DFT results

compound, symmetry, lab value, method, result
Cu2InBSe4, #82, -, r²SCAN, density ρ 5.73 g/cm^3; energy above the lowest-energy combination of other phases 51 meV/atom; atomisation energy per atom 3.66 eV per atom
ZnNi7B16O32, #5, -, r²SCAN+U, density ρ 4.47 g/cm^3; energy above the lowest-energy combination of other phases 8 meV/atom
Hf7Se, #225, -, r²SCAN, density ρ 13.01 g/cm^3; energy above the lowest-energy combination of other phases 311 meV/atom; atomisation energy per atom 5.92 eV per atom; N(EF) 1.14 per eV per atom
AgSn15Te16, Im-3m, -, r²SCAN+rVV10, density ρ 6.56 g/cm^3; energy above the lowest-energy combination of other phases 5 meV/atom; atomisation energy per atom 3.24 eV per atom; N(EF) 0.25 per eV per atom
tantalum diphosphide, #12, density = 8.41 g/cm³ (NbAs2 type), r²SCAN, density ρ 8.44 g/cm^3; energy above the lowest-energy combination of other phases -58 meV/atom; atomisation energy per atom 5.66 eV per atom; N(EF) 0.05 per eV per atom
Mg8NbPd40Sb7, #139, -, r²SCAN, density ρ 9.51 g/cm^3; energy above the lowest-energy combination of other phases 37 meV/atom; atomisation energy per atom 4.09 eV per atom; N(EF) 0.25 per eV per atom
LaAlSi, #109, -, r²SCAN, density ρ 4.68 g/cm^3; energy above the lowest-energy combination of other phases -56 meV/atom; atomisation energy per atom 4.81 eV per atom; N(EF) 0.11 per eV per atom
Ho2TeS2, #164, -, r²SCAN, density ρ 6.64 g/cm^3; energy above the lowest-energy combination of other phases 29 meV/atom
Zn2GeS4, #82, -, r²SCAN, density ρ 3.81 g/cm^3; energy above the lowest-energy combination of other phases 19 meV/atom; atomisation energy per atom 3.38 eV per atom
Li5Ni3Ti2O10, #2, -, r²SCAN+U, density ρ 4.40 g/cm^3; energy above the lowest-energy combination of other phases 18 meV/atom
YbAl2Ge2, #164, -, r²SCAN, density ρ 5.94 g/cm^3; energy above the lowest-energy combination of other phases -97 meV/atom; atomisation energy per atom 3.89 eV per atom; N(EF) 0.36 per eV per atom
Cu2GaBO4, I-4, -, r²SCAN, density ρ 5.78 g/cm^3; energy above the lowest-energy combination of other phases 182 meV/atom; atomisation energy per atom 4.98 eV per atom
PrZnGe, #194, -, r²SCAN, density ρ 6.94 g/cm^3; energy above the lowest-energy combination of other phases -86 meV/atom; N(EF) 0.35 per eV per atom
NaCaAlSi2O7, #35, "NaCaAlSi2O7 (melilite, P-421m): density = 2.912 g/cm³ (calculated from unit cell)", r²SCAN, density ρ 2.92 g/cm^3; energy above the lowest-energy combination of other phases 5 meV/atom; atomisation energy per atom 6.09 eV per atom
NiGe53, #216, -, r²SCAN, density ρ 5.30 g/cm^3; energy above the lowest-energy combination of other phases 30 meV/atom; atomisation energy per atom 3.87 eV per atom; N(EF) 0.05 per eV per atom
Zr2RuGa3, P63/mmc, -, r²SCAN, density ρ 8.17 g/cm^3; energy above the lowest-energy combination of other phases 26 meV/atom; atomisation energy per atom 5.02 eV per atom; N(EF) 0.53 per eV per atom